{"compound": "AgIr₂LiO₆", "space_group": "#146", "system": "under uniaxial strain of -1% in the [112̄0] direction", "method": "BEEF-vdW", "D(E) averaged from about 0.2 eV below to about 0.2 eV above E_F [states/eV per atom]": 0.644}
{"compound": "MnPd2In", "space_group": "Fm-3m", "system": "+3% biaxial strain in the (001) plane, other dimensions held", "method": "PBEsol", "D(E) averaged from about 0.2 eV below to about 0.2 eV above E_F [states/eV per atom]": 0.498, "average Fermi velocity [10⁵ m/s]": 6.884, "spin polarisation in the vicinity of the Fermi level [%]": -22.42, "largest on-site spin moment [Bohr magnetons]": 3.954, "spin-orbit-induced magnetic anisotropy energy (positive for an easy axis) [meV atom⁻¹]": 0.012, "magnetocrystalline anisotropy energy density (positive for an easy axis) [MJ/m³]": 0.118, "observed": "unstrained MnPd2In (cubic, Fm-3m): ordered moment 4.3 μB (for Mn, 4.2 K)"}
{"compound": "Ir₂Ta₃", "space_group": "#123", "method": "LAK", "D(E) averaged from about 0.2 eV below to about 0.2 eV above E_F [states/eV per atom]": 0.778}
{"compound": "MnNiAl2", "space_group": "P4/mmm", "method": "r2SCAN", "D(E) averaged from about 0.2 eV below to about 0.2 eV above E_F [states/eV per atom]": 0.450, "average Fermi velocity [10⁵ m/s]": 5.051, "spin polarisation in the vicinity of the Fermi level [%]": 6.97, "largest on-site spin moment [Bohr magnetons]": 3.078}
{"compound": "Sc3Au2Ga", "space_group": "P4/mmm", "method": "LDA", "D(E) averaged from about 0.2 eV below to about 0.2 eV above E_F [states/eV per atom]": 0.668}
{"compound": "PdCu4Ag", "space_group": "F-43m", "method": "MS-B86bl", "D(E) averaged from about 0.2 eV below to about 0.2 eV above E_F [states/eV per atom]": 0.409}
{"compound": "ZrY₂C₃", "space_group": "#164", "method": "WC", "D(E) averaged from about 0.2 eV below to about 0.2 eV above E_F [states/eV per atom]": 0.622}
{"compound": "AlPd₂Y", "space_group": "#194", "method": "BLYP", "D(E) averaged from about 0.2 eV below to about 0.2 eV above E_F [states/eV per atom]": 0.577}
{"compound": "AlPtScGe", "space_group": "#63", "method": "r2SCAN", "remark": "doubtful: it relaxed to a cell whose proportions differ from the given one's by over 8%", "D(E) averaged from about 0.2 eV below to about 0.2 eV above E_F [states/eV per atom]": 0.337}
{"compound": "Ti2NbS3Te3", "space_group": "P3m1", "method": "SOGGA", "remark": "doubtful", "D(E) averaged from about 0.2 eV below to about 0.2 eV above E_F [states/eV per atom]": 0.665}
{"compound": "Al₃PtCo₂", "space_group": "#123", "method": "HSE06", "D(E) averaged from about 0.2 eV below to about 0.2 eV above E_F [states/eV per atom]": 0.156}
{"compound": "MnCu4ZnAlGa", "space_group": "P4/mmm", "system": "on the lattice of MnCu4ZnInGa", "method": "PBEsol", "D(E) averaged from about 0.2 eV below to about 0.2 eV above E_F [states/eV per atom]": 0.364, "spin polarisation in the vicinity of the Fermi level [%]": -20.51, "largest on-site spin moment [Bohr magnetons]": 3.447}